Simulation summary

tetragonal Cs2SnGeI6 (space group P4/m) / GGA-PBEsol / volume 42.9 Å³ per atom